Computed values

wurtzite GaN (space group P63mc), Li on Ga's site next to interstitial F, net spin 1 μB at charge -2 and 0 μB at charge -3
functional: DFT (r2SCAN)
remark: the pair isn't bound at some charges; such values missed their lab check
Franck–Condon relaxation energy in charge state -2 after a vertical transition from charge state -3: 0.71 eV
Huang–Rhys factor in charge state -2, starting from the geometry of charge state -3: 20
effective vibrational quantum ħΩ at charge -2 along the generalized coordinate Q between charge states -2 and -3: 31 meV
Franck–Condon relaxation energy in charge state -3 after a vertical transition from charge state -2: 1.00 eV
Huang–Rhys factor in charge state -3, starting from the geometry of charge state -2: 25
effective vibrational quantum ħΩ at charge -3 along the generalized coordinate Q between charge states -2 and -3: 36 meV

the reaction SiClI3* → SiClI2* + I* on Si-terminated HfSi(210) (axes b < c < a)
functional: r2SCAN+rVV10//rev-vdW-DF2
remark: the same calculation in rev-vdW-DF2 missed its lab check; an adsorbate has partly split; a pose with a barely broken bond is lower; it probably has a faster way to split
activation barrier relative to the adsorbed reactant: 0.03 eV

gaseous Fe(CO)3(PF3), name: tricarbonyl(trifluorophosphine)iron
functional: r2SCAN-D4//ωB97X-D3(BJ)
remark: the singlet is spin-contaminated, so the true gap is probably about twice this; a ground state's spin is unsure
electronic energy of the singlet state with respect to the triplet state: 0.34 eV

fluorinated (111) facet of bixbyite-phase Y2O3 with 3.1 bridge-bonded F per nm², etch step *YF + HCl(g) → *YF-Cl + H (on 1 O), where Cl is shared with Y and Y (HCl splitting its H-Cl bond), at a site with one Y that starts bonded to O at 2.21, O at 2.27, O at 2.30, O at 2.32, O at 2.34 and F at 2.40 Å, 1.94 nm² cell
functional: HSE06-D3(BJ)//r2SCAN+rVV10
computed band gap of the thin slab before the reaction step, including surface states: 5.15 eV
vacuum-referenced highest occupied eigenvalue of the slab prior to the step: -6.79 eV
energy of the lowest unoccupied state of the initial slab, referenced to vacuum: -1.63 eV
computed band gap of the thin slab with adsorbed products, including surface states: 5.20 eV

inward diffusion of H at the Al/Ru-terminated RuAl(110) surface, 1.3 H atoms/nm², from its most stable site up to 2.15 Å deep to that 2.15 to 4.3 Å deep, no tunneling
functional: BEEF-vdW + harmonic transition-state theory on rescaled rev-vdW-DF2 geometries and vibrations
remark: not checked against measurements
decadic logarithm of the 200 °C rate coefficient in s⁻¹: 10.7
decadic logarithm of the 300 °C rate coefficient in s⁻¹: 11.1
decadic logarithm of the 400 °C rate coefficient in s⁻¹: 11.4

4H-SiC (space group #186), Au_i center, 4H polytype, charge +2, spin 1/2, about Cs symmetry, nucleus: Si with 4 C at 1.84 to 1.89 Å, 1.84 Å from the atom with the most spin, mean of 2 alike
functional: hybrid DFT (HSE06)
remark: the isotropic part lacks core polarization
smallest-magnitude principal value of the ²⁹Si hyperfine tensor: 23.2 MHz
median-magnitude eigenvalue of A(²⁹Si): 23.4 MHz
largest-magnitude principal value of the ²⁹Si hyperfine tensor: 24.1 MHz

MgO, V_O-B_Mg associate, charge +2, spin 1/2, about Cs symmetry, nucleus: O with 6 Mg at 2.05 to 2.12 Å, 2.1 Å from the atom with the most spin, mean of 2 alike
functional: PBEsol on HSE06 geometries
isotropic hyperfine interaction with the oxygen-17 nucleus: -21.1 MHz
anisotropic ¹⁷O hyperfine coupling constant b (A∥ = a + 2b): -3.38 MHz
¹⁷O CQ: -0.47 MHz
Voronoi atomic spin population ρ: 0.024 electrons

wurtzite ZnO(0001) fluorinated with 5.6 bridging F nm⁻², etch step *ZnF + HF(g) → *ZnF-F + H (on 1 O), where F is shared with Zn and Zn (HF splitting its H-F bond), before the step the site Zn has bonds of 1.93, 1.93 and 1.94 (to O) and 2.07 Å (to F), 1.08 nm² slab cell
functional: transition-state theory on RPBE//r2SCAN+rVV10
remark: not checked against measurements; a barrierless path may exist; the polar slab has an unscreened field
log base 10 of the number of barrier crossings per second per open site from the gas at 250 °C and 1 Torr: -4.9
log base 10 of the number of barrier crossings per second per open site from the gas at 600 °C and 1 Torr: -1.8
decadic logarithm of the barrier-crossing rate constant in s⁻¹ from the adsorbed state at 25 °C: -10.2
decadic logarithm of the barrier-crossing rate constant in s⁻¹ from the adsorbed state at 250 °C: -0.2
decadic logarithm of the barrier-crossing rate constant in s⁻¹ from the adsorbed state at 600 °C: 5.2

near-interfacial V_Si center in a Si2N2O-on-Si(001) stack, 3.5 Å into the Si from interface 1, Si coordination 4
functional: TASK
remark: one site in one model; one charge is only metastable; a nearby site is lower; a lower state of another sort isn't counted; a broken-symmetry spin state; the same calculation in HSE06 missed its lab check
+2/+1 CTL with respect to the VBM of Si: -0.61 eV

hydroxylated α-Al2O3(0001), with 15.3 bridging OH per nm², reaction O-H* + O-Ta(OH)4* → (O)2Ta(OH)3* + H2O (condensation; following O-H* + TaCl5 → O-TaCl4* + HCl and then O-TaCl4* + H2O → O-TaCl3(OH)* + HCl and then O-TaCl3(OH)* + H2O → O-TaCl2(OH)2* + HCl and then O-TaCl2(OH)2* + H2O → O-TaCl(OH)3* + HCl and then O-TaCl(OH)3* + H2O → O-Ta(OH)4* + HCl; the grafted Ta is bonded to one O and two OH of the surface), 1.37 nm² surface cell
functional: transition-state theory on rev-vdW-DF2//r2SCAN+rVV10
remark: not checked against measurements; the products lie above the transition state
decadic logarithm of the unimolecular rate constant in s⁻¹ for barrier crossing at 100 °C: 7.6
decadic logarithm of the unimolecular rate constant in s⁻¹ for barrier crossing at 200 °C: 8.7
decadic logarithm of the unimolecular rate constant in s⁻¹ for barrier crossing at 300 °C: 9.4
decadic logarithm of the unimolecular rate constant in s⁻¹ for barrier crossing at 400 °C: 9.9

a-InGaO (In:Ga = 2:1), O atom (neighbours Ga at 1.80 Å (which has 4 O), In at 2.15 Å (6 O), In at 2.16 Å (6 O); 3.25 Å from the defect) at an O vacancy holding two H (charge 0; as two H on metals; the missing O was bonded to 2 In and 2 Ga; nearest metals Ga at 2.0 Å, Ga at 2.0 Å, In at 2.6 Å, In at 2.6 Å and Ga at 3.5 Å)
functional: LAK on r2SCAN geometries
remark: such values missed their lab check; a learned potential made the glass
¹⁷O quadrupole coupling C_Q (eQV_zz/h): 4.81 MHz
asymmetry parameter of the nuclear quadrupole interaction: 0.37

Sc-substituted polar orthorhombic Hf0.25Zr0.75O2 with Sc on 12.5% of cation sites and 3.12% of the O sites vacant to compensate it, fully relaxed, one Zr21Hf7Sc4O62 SQS, lowest unconstrained polarization switching pathway found for 32 f.u.
functional: HSE06 on r2SCAN+rVV10 geometries
computed band gap (at the transition state): 5.44 eV

a-GaZnO (Ga:Zn = 5:1), O atom (bonded to 3 Ga; 3.14 Å from the defect) at an O vacancy (charge +2; the missing O was bonded to 3 Ga; nearest metals Ga at 1.8 Å, Ga at 1.9 Å, Ga at 2.6 Å, Ga at 3.2 Å and Ga at 3.3 Å)
functional: HSE06 on r2SCAN geometries
remark: such values missed their lab check; a learned potential made the glass; includes a lasting rearrangement of the glass
¹⁷O quadrupole coupling C_Q (eQV_zz/h): 6.00 MHz

gaseous Zn(allyl)2, name: bis(allyl)zinc
functional: binary-encounter-Bethe (BEB) theory on G0W0 levels//ωB97X-D3(BJ)
remark: this method missed its lab check
maximum total electron ionization cross section σ_max: 19.5 Å²

O interstitial near the amorphous HfO2/monolayer MoS2 interface, 3.7 Å into the amorphous HfO2 from interface 2, bonded to 1 Hf + 1 O at charge +1, bonded to 3 Hf at charge -2, Fermi level at the VBM of monolayer MoS2, against O2 molecules
functional: r2SCAN+rVV10
remark: one site in one model; its depth differs with its charge; not checked against measurements
E_f (q = +1): 1.10 eV
E_f (q = -2): 2.37 eV

reaction C6H6* → cyclo[CCHCHCHCHCH]* + H* on Si-terminated Mo5Si3(110)
functional: harmonic transition-state theory on RPBE//rev-vdW-DF2
log10 of the backward rate constant in site⁻¹ s⁻¹ at 300 °C and unit coverages: 3.4
log10 of the reactive sticking coefficient at 300 °C: -14.3

AlOs (space group #221), V_Al–I complex, I adjacent to 8 Os and 6 Al
functional: DFT (r2SCAN)
remark: not checked against measurements; the lowest interstitial has a host atom off its site, which may take a high barrier to reach; the small cell strains the interstitial, raising its energy; the lone vacancy reconstructs, with one Os atom moved from its own site to a site of Al
binding energy of interstitial iodine to the vacancy excluding ZPE (positive for attraction): 8.77 eV
E_bind(I_i–vacancy) incl. ZPE (attraction positive): 8.77 eV

c-BN, Mg_B-C_N associate, charge -1, spin 1/2, about C3v symmetry, nucleus: B with 1 C at 1.54 Å and 3 N at 1.57 to 1.58 Å, 1.54 Å from the atom with the most spin, mean of 3 alike
functional: DD-PBE0 on HSE06 geometries
¹¹B isotropic HFCC: -22.6 MHz
A_dip(¹¹B) (A∥ = A_iso + 2A_dip): 2.94 MHz
nuclear quadrupole coupling constant of ¹¹B: -1.42 MHz
Voronoi atomic spin population ρ: 0.002 electrons

TiSi2 (space group #70), randomly distributed substitutional Ar on Si sites, defect-to-lattice-site ratio 2.9:100, corresponding to 4% of the silicon positions
functional: DFT-PBEsol
typical nearest-neighbor distance d(Ar–Ar): 4.95 Å
typical separation of Ar from its nearest Ti neighbour: 2.51 Å
typical separation of Ar from its nearest Si neighbour: 2.77 Å
typical nearest-neighbor distance d(Ti–Ti): 3.16 Å
typical separation of Ti from its nearest Si neighbour: 2.54 Å
typical nearest-neighbor distance d(Si–Si): 2.51 Å

selenium-doped In2O3 (Ia-3) containing 4.8×10²⁰ cm⁻³ of substitutional Se_O (1.04% of that sublattice), periodically doped with neutral impurities, r2SCAN cell parameters from before doping, excluding SOC
functional: DFT (r2SCAN)
remark: not checked against measurements
energy shift of the top of the valence band on doping, with the cores of the host atoms lined up: -0.010 eV
unfolded spectral weight of the valence band maximum: 94 %
selenium character of the valence band edge: 0.3 %
CBM shift upon doping, with host-core alignment: 0.043 eV
spectral weight PKm(k) of the conduction band edge state: 98 %
selenium character of the conduction band edge: 0.7 %

CH3CHI(ads) on Cl-precovered Rh(111) with an Cl areal density of 6.0 × 10^14 cm⁻², 1.01 nm² surface supercell
functional: r2SCAN+rVV10//rev-vdW-DF2
remark: the same calculation in rev-vdW-DF2 missed its lab check on clean surfaces; the slab's lower magnetic state isn't used
ΔE_form with CH4, HI and H2 gases as the energy reference: 0.85 eV

the intermediate in the aqueous cleavage of the Si-F bond of Si(OH)3-F by OH⁻, 1 further explicit water, etchant at 1 mol/L, associative path; at this point: adduct
functional: B3LYP-D4/C-PCM
Si(central)–F(leaving) bond length: 1.776 Å

Y-substituted polar orthorhombic ZrO2 with Y on 12.5% of cation sites and 3.12% of the O sites vacant to compensate it, polar-phase (111) in-plane lattice, ε∥ = +2%, this phase in its lowest-energy epitaxial orientation, single quasirandom Zr28Y4O62 supercell
functional: DFT-PBEsol
remark: not checked against measurements; the polar phase is strongly distorted; a more distorted form of the stress-free polar phase is lower; the best-oriented polar phase is strongly distorted
energy difference from the polar Pca2_1 film, E − E_film(Pca2_1): 0.0 meV per formula unit

RuO2 (space group P42/mnm), Ar trapped at a vacancy of Ru, Ar next to 6 O
functional: DFT (r2SCAN)
remark: run without spin, though r2SCAN would give the crystal moments
d_min(Ar-O): 2.24 Å
off-center displacement of Ar from the vacancy at the nearest ideal Ru site: 0.00 Å